Crystal, Space group, Functional, Result
As2AuLa, "Pnma, no. 62", r2SCAN, 5d orbital population per La atom (occupied states) 2.1; 4f orbital population per La atom (occupied states) 0.2; mean energy of the filled lanthanum 4f states measured from the Fermi level -1.66 eV; 5d orbital population per Au atom (occupied states) 9.7; mean energy of the filled gold 5d states measured from the Fermi level -4.45 eV; 4s orbital population per As atom (occupied states) 1.6
Ga3IrRh2Ti3, "P-62m, no. 189", r2SCAN, formation energy -0.8 eV per atom